Calculated properties

| formula | symmetry | system | functional | shortest Cd–Sb separation, defect charge 0 [angstrom] | displacement of Cd from the lattice site in charge state 0 [angstrom] | shortest Cd–Sb separation, defect charge -1 [angstrom] | displacement of Cd from the lattice site in charge state -1 [angstrom] |
|---|---|---|---|---|---|---|---|
| ordered Ga0.5Al0.5Sb | P-4m2, No. 115 | Cd dopant on an Al site (Cd_Al), ordered alloy | HSE06 | 2.74 | 0.01 | 2.76 | 0.01 |